Calculated properties

Crystal	Symmetry	System	Functional	Total energy per atom referenced to zero strain [meV per atom]	Uniaxial stress (tension positive) [GPa]
zinc oxide	F-43m, no. 216	-1.2% uniaxial deformation along [001]	Tersoff (force field)	0.474	-0.987